[r2SCAN meta-GGA] S4SnTi (110) surface (Imma), 12.5 Å thick film: electron affinity (EA) = 5.55 eV